Ti6BSi2 [P-62m, No. 189], (0001) biaxial strain, ε_∥ = +1.6%, ε_⊥ = 0 by PBE → density of states within about 0.2 eV of the Fermi energy 0.657 states/eV per atom, total energy per atom referenced to zero strain 8.170 meV per atom, mean biaxial stress (tension positive) 5.493 GPa